Simulation summary

1. bare Cu(111) versus bare amorphous Al2O3, initial uptake of HfCl4 with no inhibitor, precursor partial pressure 10 Pa: transition-state theory on rev-vdW-DF2//r²SCAN+rVV10 (no better than guessing on published processes) (remark: this method missed its lab check on sticking probabilities; first steps on ideal surfaces, not a film's selectivity; one patch of a glass that a learned potential made; the limits are for a further step that takes 1 s or no time; this approach missed its lab check on selectivity; uptake on bare Al2O3 may be too high) lower limit of log10 of the uptake rate on Cu(111) over that on bare Al2O3 (150 °C) -8.8, lower limit of log10 of the uptake rate on Cu(111) over that on bare Al2O3 (250 °C) -10.2, lower limit of log10 of the uptake rate on Cu(111) over that on bare Al2O3 (350 °C) -11.1, upper limit of log10 of the uptake rate on Cu(111) over that on bare Al2O3 (150 °C) 0.0, upper limit of log10 of the uptake rate on Cu(111) over that on bare Al2O3 (250 °C) 0.0, upper limit of log10 of the uptake rate on Cu(111) over that on bare Al2O3 (350 °C) -0.1